Task: estimate the DFT (PBE) result for the (1 1 1) facet of fcc gold (7.0 Å thick film) (remark: doubtful).
Answer: density of states within about 0.2 eV of the Fermi energy 0.309 states/eV per atom

Q: What does DFT (PBEsol) give for the (110) surface of rock-salt ZrN (space group Fm-3m) (9.7 Å film)?
A: The density of states within about 0.2 eV of the Fermi energy is 0.359 states/eV per atom.

Q: What does DFT-LDA give for the (1 0 0) facet of Rh₄Ru₃ (space group C2/m, no. 12) (13.4 Å thick film)?
A: The density of states within about 0.2 eV of the Fermi energy is 1.342 states/eV per atom.

Task: estimate the DFT (PBE) result for 3R-calcium disilicide (space group R-3m, no. 166).
Answer: density of states within about 0.2 eV of the Fermi energy 0.234 states/eV per atom and average Fermi velocity 4.013 10⁵ m/s